Y2In2AlN5 (R-3m) (+3% biaxial strain in the (0001) plane) was studied in PBEsol, where its average electron effective mass equals 0.16 m_0. As measured, SiO2 (amorphous) has an electron mass of 0.5 m_e (film, tunnelling effective mass, thermally grown thin oxide, Fowler-Nordheim tunnelling). alpha-cristobalite SiO2 (P41212) (+2.25% shear strain between [110] and [001]) was studied in PBEsol, where its average electron effective mass equals 0.54 m_0. YScTa2O8 (#3) (+1.6% uniaxial strain along [010], other dimensions held) was studied in PBEsol (remark: doubtful), where its average electron effective mass equals 1.89 m_0. Within PBE+D3, Ga3LuO6 (#8) is found to have an average electron effective mass of 0.26 m_0. Within PBE, PbZrO3 (#140) is found to have an average electron effective mass of 0.31 m_0. When TiO2 (anatase, I41/amd) is measured, the electron mass is 1 m_e (approximate). Within r²SCAN, rutile TiO2 (#136) (remark: doubtful) is found to have an average electron effective mass of 0.88 m_0. Within LDA, ScAlN2 (#166) is found to have an average electron effective mass of 0.34 m_0. Within PBEsol, YNbO4 (#119) (+2% uniaxial strain along [110], other dimensions held) (remark: doubtful) is found to have an average electron effective mass of 0.47 m_0. Mg2Zn3O5 (R3m) (-3% uniaxial strain along [0001]) was studied in mBJ, where its average electron effective mass equals 0.38 m_0. Within PBE+D3(BJ), CsSb2Se4 (#2) (+3% biaxial strain in the (001) plane, other dimensions held) (remark: doubtful) is found to have an average electron effective mass of 0.53 m_0. Within PBEsol, MgZnO2 (#187) (-0.75% biaxial strain in the (10-10) plane) is found to have an average electron effective mass of 0.24 m_0. Within PBE, Sc4InN5 (#71) is found to have an average electron effective mass of 0.31 m_0. LiI (#225) was studied in PBE+SOC, where its average electron effective mass equals 0.29 m_0. Within mBJ, BaPbZr2O6 (Cm) (-2.25% biaxial strain in the (100) plane) is found to have an average electron effective mass of 0.72 m_0. InAlN2 (#156) was studied in LDA, where its average electron effective mass equals 0.15 m_0. Within PBE, BaSrZr2O6 (#160) is found to have an average electron effective mass of 0.55 m_0. Within PBE, TiZrO4 (P4/nbm) is found to have an average electron effective mass of 3.13 m_0. GeCr2SiSe6 (#146) was studied in revPBE, where its average electron effective mass equals 0.49 m_0. Hf2ZrSnS8 (#111) (at 5 GPa) was studied in RPBE, where its average electron effective mass equals 0.31 m_0. Within PBE, cubic perovskite CsCaF3 (#221) is found to have an average electron effective mass of 0.46 m_0. Within PBEsol, Sc5Al3N8 (#166) is found to have an average electron effective mass of 0.32 m_0. ScZnAlO4 (#160) (-2.4% biaxial strain in the (0001) plane) was studied in PBEsol, where its average electron effective mass equals 0.42 m_0. Within PBE+D3(BJ), Al2SeS (#160) (-1.2% biaxial strain in the (0001) plane) is found to have an average electron effective mass of 0.50 m_0. ScAl3N4 (#8) was studied in PBEsol, where its average electron effective mass equals 0.31 m_0. HfZrS4 (P-3m1) (-4.5% uniaxial strain along [1-100]) was studied in LDA (VWN) (remark: doubtful: the gap is so narrow that the bands may be inverted), where its average electron effective mass equals 0.40 m_0. ScGe2SbTe5 (#156) was studied in rev-vdW-DF2 (remark: doubtful), where its average electron effective mass equals 0.26 m_0. Within rev-vdW-DF2, W2Mo2STe7 (#6) (-1% uniaxial strain along [100]) (remark: doubtful) is found to have an average electron effective mass of 0.52 m_0. Within PBEsol, Ba2ZrTiO6 (Fm-3m) (+1.5% biaxial strain in the (001) plane, other dimensions held) is found to have an average electron effective mass of 0.62 m_0. Zn4Te3S (#215) (-2.4% biaxial strain in the (001) plane) was studied in PBE (remark: doubtful), where its average electron effective mass equals 0.25 m_0. Within PBEsol, K2BiSbTe4 (#12) is found to have an average electron effective mass of 0.14 m_0. Within r²SCAN, MgZn2O3 (#156) (at 12 GPa) is found to have an average electron effective mass of 0.26 m_0. Within PBE, Ge2Sc2S2Te3 (#8) is found to have an average electron effective mass of 0.59 m_0.